TlMnIO6 in P312, no. 149 by r2SCAN → quadrupole coupling size (O) 7.51 MHz, highest NQR line (O) 2.06 MHz
NiAsSe in Pca2_1, no. 29 by r2SCAN → mean Bader basin volume (Ni) 11.4 Å³, mean Bader basin volume (As) 18.1 Å³, mean Bader basin volume (Se) 20.3 Å³